Simulation summary

We ran TASK on In2GaAs3 in C2/m (+2% equibiaxial strain in (001), other strain components zero) and found that its mean density of states in a window of roughly ±0.4 eV centred on EF is 0.273 states/eV per atom.

When Sc3YN2 in P6_3/mmc ((0001) biaxial strain, ε = +1.2%) is calculated with DFT-PBEsol, the mean density of states in a window of roughly ±0.4 eV centred on EF is 0.732 states/eV per atom, the E_strained − E_unstrained is 3.987 meV/atom and the mean in-plane normal stress in the tension-positive convention is 3.139 GPa.